Formula & Space group & Theory & Result \\
\hline
Eu2FeSbO6 & C2/m & r²SCAN+U & formation energy -2.50 eV/atom \\
HfCoRu2C & P4/mmm & r2SCAN & mean spins with what they induce (Co) 1.14 μB \\